Computed values

| Formula | Symmetry | Case | Method | Result |
|---|---|---|---|---|
| Au3Ag2Cu7 | P-4m2 | Mn substituting for Cu (site 2 of 4), 14.3% Mn | LDA | density of states within about 0.4 eV of the Fermi energy 0.369 states/eV per atom; spin polarisation near the Fermi level -29.38 %; total spin moment ms of the cell 4.189 μ_B; maximum local spin moment 3.778 μ_B |
| gallium aluminum nitride (Ga2AlN3) | No. 44 | (010) surface plane, 9.5 Å film | HSE06@PBE | electron affinity (EA) 3.42 eV |